With SOGGA, we obtain for the (100) face of Ta4Nb5 [I4/mmm, no. 139] (film thickness 19.7 Å) a mean density of states in a window of roughly ±0.2 eV centred on EF of 1.083 states/eV per atom.

With mBEEF, we obtain for Mg8Au3Sn2 [Cmmm, no. 65] a mean density of states in a window of roughly ±0.4 eV centred on EF of 0.302 states/eV per atom.

Calculations on Sc2CrReCSi2 [P1, no. 1] with DFT (r2SCAN) yield a computed band gap of 0.0 eV.

Calculations on GaAl4As2Sb3 [Cm, no. 8] with DFT (LDA) (remark: doubtful: it includes the strain energy of another functional's geometry) yield a formation enthalpy of -0.2 eV atom⁻¹.

With DFT (r2SCAN), we obtain for CdMgZn4O6 [Cm, no. 8] an average distance from Zn to its 4 nearest neighbors of 1.991 Å and an average distance from Mg to its 4 nearest neighbors of 1.966 Å.

With hybrid DFT (HSE06), we obtain for the (100) face of LaCuCoP2 [I-4m2, no. 119] (film thickness 3.9 Å) a computed band gap of 0.0 eV.

With hybrid DFT (HSE06), we obtain for Al substituting for Ge (3-fold site) in ZrGe2N4 [R3m] (1 in 8) (remark: doubtful: it includes the strain energy of another functional's geometry) a substitution energy E_sub of -0.7 eV.

With optB86b-vdW, we obtain for a neutral Rh-on-Pt antisite in Rh3Pt [P63/mmc] (24-atom cell) a mean density of states in a window of roughly ±0.4 eV centred on EF of 1.808 states/eV per atom.

With hybrid DFT (HSE06), we obtain for a free-standing 2D crystal of Si2Se [Cmcm, no. 63] (1-layer slab) an ionization potential of 5.2 eV.

Calculations on Cu substituting for Pt in Mg6PtGa2 [P-62m] (25% Cu) with DFT-PBEsol yield a mean density of states in a window of roughly ±0.4 eV centred on EF of 0.346 states/eV per atom.

With rev-vdW-DF2, we obtain for Bi substituting for Se (next to 3 Ti) in TiMoSe2Te2 [P3m1] (1 in 8) a mean density of states in a window of roughly ±0.4 eV centred on EF of 0.501 states/eV per atom.

With vdW-DF-C09, we obtain for MgMoF6 [C2/m, no. 12] a magnetic moment of 0.2 μB/atom.

With DFT-PBEsol, we obtain for In3PAs2 [I-4m2, no. 119] a second-order elastic constant C44 of 37.73 GPa, a Poisson's ratio (Voigt–Reuss–Hill average) of 0.296, a Vickers hardness (empirical model) of 4.280 GPa, a longitudinal acoustic velocity (polycrystalline average) of 4.272 km s⁻¹, an isotropic aggregate VS of 2.299 km s⁻¹ and a Debye temperature (elastic) of 254.4 K.

With hybrid DFT (HSE06), we obtain for cubic barium zirconium oxide [Pm-3m, no. 221] a computed band gap of 4.7 eV. As measured, it has a band gap of 5.3 eV (cubic perovskite).

Calculations on a neutral palladium vacancy (V_Pd) in antiperovskite Co3PdN (simulation box of 40 atoms) with PBEsol+DMFT yield a maximum PM-phase persistent d-shell moment of 1.104 μ_B and a maximum instantaneous local moment of a d shell of 1.714 μ_B.

With DFT (r2SCAN), we obtain for Cu3NiTe4 [P-43m] a V/N of 24 Å3/atom.